Simulation summary

Calculations on an O vacancy with 2 F added, near the interface between amorphous HfO<sub>2</sub> and the amorphous SiO<sub>2</sub> beneath it (model 2) (0.3 Å into the amorphous HfO2 from interface 1) with HSE06 (remark: one site in one model; a lower structure may be missing; not checked against measurements) yield a binding energy against dissociation into 2 free F atoms (positive = bound), at E<sub>F</sub> = E<sub>V</sub> of amorphous HfO<sub>2</sub> of 3.93 eV and an E<sub>bind</sub>(2 F) referenced to free atoms, positive for binding, at E<sub>F</sub> = midgap of a-HfO<sub>2</sub> of 9.48 eV.
Calculations on an O vacancy with added 2 F near the interface of SiO2 on Si(001) (model 2) (5.2 Å into the amorphous SiO2 from interface 1) with HSE06 (remark: one site in one model; not checked against measurements) yield an E<sub>b</sub> relative to 2 free F atoms (positive if bound), at fixed charge q = 0 of 11.27 eV, a binding energy of 2 F atoms with respect to free atoms, positive for bound, Fermi level at the Si valence-band edge of 11.27 eV, an E<sub>bind</sub> (positive = bound) referenced to 2 F atoms in vacuum, E<sub>F</sub> = (E<sub>VBM</sub> + E<sub>CBM</sub>)/2 of Si of 11.27 eV and an E<sub>bind</sub> (positive = bound) referenced to 2 F atoms in vacuum, E<sub>F</sub> = E<sub>C</sub> of Si of 11.27 eV.